First-principles data

HgMo3 (space group No. 223); r2SCAN+rVV10; computed energy band gap: 0.00 eV